When a Zn atom (bonded to 5 O; to 4 O without the defect; 3.35 Å from the defect) at interstitial H (charge -1; as H on metal; nearest metals In at 1.9 Å, Ga at 2.0 Å, Zn at 2.6 Å, Ga at 3.1 Å and Zn at 3.4 Å) in amorphous InGaZnO4 is calculated with r²SCAN (remark: not checked against measurements; a learned potential made the glass; usually not the lowest form at this charge; without the cell's charged background, about 0.2 eV higher per unit of positive charge; with the core hole its sign may differ), the initial-state zinc 1s core-electron binding energy minus its mean value in the film without defects is -0.14 eV and the initial-state contribution to the Zn 1s binding energy shift, referenced to the same atom with no defect present is 0.15 eV. We ran r²SCAN on a Zn atom (bonded to 4 O; to 5 O without the defect; 2.32 Å from the defect) at an O vacancy holding two H (charge 0; as two H on metals; the missing O was bonded to 1 In, 1 Ga and 2 Zn; nearest metals Zn at 1.7 Å, Ga at 1.9 Å, Zn at 2.3 Å, In at 2.4 Å and Zn at 3.5 Å) in amorphous InGaZnO_x (In/Ga/Zn molar ratio 1/3/2) (remark: not checked against measurements; a learned potential made the glass; with the core hole its sign may differ) and found that its initial-state zinc 1s core-electron binding energy minus its mean value in the film without defects is 0.47 eV and its initial-state contribution to the Zn 1s binding energy shift, referenced to the same atom with no defect present is 0.55 eV. We ran r²SCAN on a Zn atom (bonded to 4 O; to 5 O without the defect; 3.48 Å from the defect) at an O vacancy (charge +2; the missing O was bonded to 1 In and 2 Zn; nearest metals In at 2.1 Å, Zn at 2.3 Å, Zn at 3.0 Å, Ga at 3.3 Å and Zn at 3.4 Å) in amorphous InGaZnO_x (In/Ga/Zn molar ratio 1/3/6) (remark: not checked against measurements; a learned potential made the glass; without the cell's charged background, about 0.2 eV higher per unit of positive charge; with the core hole its sign may differ) and found that its initial-state zinc 1s core-electron binding energy minus its mean value in the film without defects is -0.33 eV and its initial-state contribution to the Zn 1s binding energy shift, referenced to the same atom with no defect present is 0.26 eV. When a Zn atom (bonded to 5 O; 3.06 Å from the defect) at interstitial H (charge -1; as H on metal; nearest metals Zn at 1.7 Å, Ga at 1.9 Å, Ga at 2.5 Å, Ga at 2.8 Å and Zn at 3.1 Å) in amorphous InGaZnO_x (In/Ga/Zn molar ratio 1/2/1) is calculated with r²SCAN (remark: not checked against measurements; a learned potential made the glass; usually not the lowest form at this charge; includes a lasting rearrangement of the glass; without the cell's charged background, about 0.2 eV higher per unit of positive charge; with the core hole its sign may differ), the initial-state zinc 1s core-electron binding energy minus its mean value in the film without defects is 0.22 eV and the initial-state contribution to the Zn 1s binding energy shift, referenced to the same atom with no defect present is -0.07 eV. We ran r²SCAN on a Zn atom (bonded to 4 O; 3.05 Å from the defect) at an O vacancy (charge +2; the missing O was bonded to 1 In and 3 Zn; nearest metals Zn at 1.9 Å, In at 2.6 Å, Zn at 2.7 Å, Zn at 2.7 Å and Zn at 3.1 Å) in In-Zn-O in the amorphous phase (In:Zn at. ratio 1:3) (remark: not checked against measurements; a learned potential made the glass; without the cell's charged background, about 0.2 eV higher per unit of positive charge; with the core hole its sign may differ) and found that its initial-state zinc 1s core-electron binding energy minus its mean value in the film without defects is 0.72 eV and its initial-state contribution to the Zn 1s binding energy shift, referenced to the same atom with no defect present is 0.59 eV. We ran r²SCAN on a Zn atom (bonded to 4 O and 1 H; to 4 O without the defect; 1.89 Å from the defect) at interstitial H (charge -1; as H on metal; nearest metals Zn at 1.7 Å, Zn at 1.9 Å, Ga at 2.4 Å, Ga at 3.2 Å and Zn at 3.3 Å) in Ga-Zn-O in the amorphous phase (Ga:Zn at. ratio 1:1) (remark: not checked against measurements; a learned potential made the glass; usually not the lowest form at this charge; without the cell's charged background, about 0.2 eV higher per unit of positive charge; with the core hole its sign may differ) and found that its initial-state zinc 1s core-electron binding energy minus its mean value in the film without defects is 0.32 eV and its initial-state contribution to the Zn 1s binding energy shift, referenced to the same atom with no defect present is -0.03 eV. When a Zn atom (bonded to 4 O; 3.41 Å from the defect) at an O vacancy holding one H (charge -1; as H on metal; the missing O was bonded to 2 Ga and 2 Zn; nearest metals Ga at 1.1 Å, Ga at 1.7 Å, Zn at 2.5 Å, Ga at 3.2 Å and Zn at 3.4 Å) in amorphous Ga-Zn oxide (Ga:Zn = 2:1) is calculated with r²SCAN (remark: not checked against measurements; a learned potential made the glass; metals trap two of the electrons, and in HSE06 such forms are almost never as stable as charge +1; includes a lasting rearrangement of the glass; without the cell's charged background, about 0.2 eV higher per unit of positive charge; with the core hole its sign may differ), the initial-state zinc 1s core-electron binding energy minus its mean value in the film without defects is 0.06 eV and the initial-state contribution to the Zn 1s binding energy shift, referenced to the same atom with no defect present is 0.08 eV. We ran r²SCAN on a Zn atom (neighbours O at 1.98, 1.99 and 1.99 Å; H at 1.63 Å; nearest metal Zn at 2.86 Å; 1.63 Å from the defect) at interstitial H (charge -1; as H on metal; nearest metals Zn at 1.6 Å, Zn at 1.7 Å, Zn at 2.9 Å, In at 2.9 Å and Ga at 3.0 Å) in amorphous InGaZnO_x (In/Ga/Zn molar ratio 5/1/3) (remark: not checked against measurements; a learned potential made the glass; usually not the lowest form at this charge; without the cell's charged background, about 0.2 eV higher per unit of positive charge; with the core hole its sign may differ) and found that its initial-state zinc 1s core-electron binding energy minus its mean value in the film without defects is 0.19 eV and its initial-state contribution to the Zn 1s binding energy shift, referenced to the same atom with no defect present is -0.10 eV.